Calculated properties

[LDA on r²SCAN+rVV10 geometries] unsupported 6-cation-layer slab model of the (111) surface of cubic fluorite CeO₂ (Fm-3m), 1×2 supercell, non-passivated, 2 Gd_Ce and 1 V_O in each 102 Å² cell, dopants placed in the interior (middle) layers (remark: not checked against measurements): solution energy (taking up bixbyite Gd2O3 and giving off fluorite CeO2) = 0.315 eV per Gd, abs. change in face-to-face E_vac offset (doped vs. undoped) = 0.10 eV
[one-shot HSE06 on r²SCAN+rVV10 orbitals and geometries] substrate-free ZrO₂ film 6 cation layers thick, cut parallel to the (001) plane of the monoclinic P21/c crystal, bare 2×1 supercell of 54 Å² with 2 Gd substituting for Zr and 1 O vacancy, dopants in cation layer 2 from the surface (remark: not checked against measurements; includes a lasting rearrangement of the host): ΔE_sol (host + bixbyite Gd₂O₃ → doped host + monoclinic ZrO₂) = -0.153 eV per Gd
[r²SCAN on r²SCAN+rVV10 geometries] a free-standing (010) film of 6 cation layers cut from polar orthorhombic (Pca21) Hf0.5Zr0.5O2, polar axis c, Hf and Zr in alternate planes, 2×1 cell, bare, doped with 2 Gd for Hf and 1 O vacancy per 53 Å² cell, dopants in the outermost cation layer (remark: not checked against measurements): ΔE_sol (host + bixbyite Gd₂O₃ → doped host + monoclinic HfO₂) = -0.096 eV per Gd, change in vacuum-level discontinuity on dopant incorporation (surface near the dopants minus remote surface) = -1.78 eV
[LDA on r²SCAN+rVV10 geometries] a free-standing (-111) film of 6 cation layers cut from monoclinic (P21/c) HfO2, with 2 H2O taken up on each face, doped with 2 Gd for Hf and 1 O vacancy per 44 Å² cell, dopants in the outermost cation layer (remark: not checked against measurements): ΔE_sol (host + bixbyite Gd₂O₃ → doped host + monoclinic HfO₂) = -0.255 eV per Gd